Calculated properties

Compound  Symmetry  Functional  Crystallographic density Dx [g cm⁻³]  Energy above the lowest-energy combination of other phases [meV per atom]  Crystal binding energy relative to isolated atoms [eV per atom]
TlBa2TaO6  I4/m  r²SCAN  8.39  -38  5.77